First-principles data

With optB88-vdW//rev-vdW-DF2, we obtain for the decomposition of surface-bound BH2 to surface-bound BH and hydrogen adatom on Mo(321) (remark: the same calculation in rev-vdW-DF2 missed its lab check) an ETS − EIS, with the adsorbed reactant as initial state of 0.37 eV. With rev-vdW-DF2, we obtain for the decomposition of surface-bound RhH(CO)2 to surface-bound Rh(CO)2 and hydrogen adatom on Rh(111) (remark: this method missed its lab check) an ETS − EIS, with the adsorbed reactant as initial state of 0.19 eV. With RPBE//rev-vdW-DF2, we obtain for the surface reaction Ru(C2H5)(CO)_ads → Ru(CO)_ads + C2H5_ads over Ru(0001) an ETS − EIS, with the adsorbed reactant as initial state of 0.70 eV.